Calculated properties

SrTiO3 (perovskite, 8 f.u. cell, 1 Zr in place of Ti) (stress-free) was studied in PBEsol (remark: not checked against measurements), where its E − 0.875 E(perovskite SrTiO3) − 0.125 E(perovskite SrZrO3) equals 38.6 meV per formula unit.